HSE06 gives a single Zn-for-B substitution adjacent to adsorbed atomic hydrogen in a monolayer of hexagonal BN in vacuum (remark: depends on the cell's size; not checked against measurements) a formation energy when neutral (from hcp Zn, H2 gas and α-B) of 5.07 eV. HSE06 gives free-standing 2H-WS2 monolayer with P at the W site (remark: a lower bound, as the guest's own compounds aren't counted; not checked against measurements) a formation energy when neutral (W-rich, with P from black P) of 5.68 eV and a formation energy when neutral (S-rich, with P from black P) of 2.94 eV.